molybdenum ditelluride, 2D sheet; r²SCAN; ionization potential 5.06 eV
MoSSe, sheet; LDA (remark: doubtful); ionization potential 5.53 eV